CdMgS (31.25% Cd)/In0.1875Al0.25Ga0.5625As, (110) orientation, at the in-plane lattice constant of Ge | HSE06 with spin–orbit coupling (remark: this method failed a lab check: barrier for electrons) | Ec(In0.1875Al0.25Ga0.5625As) - Ec(Cd0.3125Mg0.6875S) 0.0375 eV